Calculated properties

Y4Zn3Al (R-3m, rhombohedral), magnesium replacing zinc (site 2 of 2), 16.7% Mg by r2SCAN+SOC → DOS near E_F (about ±0.4 eV) 0.687 states/eV per atom
MnPd2O6 (P-31m, trigonal), two-dimensional crystal, 1 layer by PBEsol+SOC → net spin moment 0.3 Bohr magnetons per atom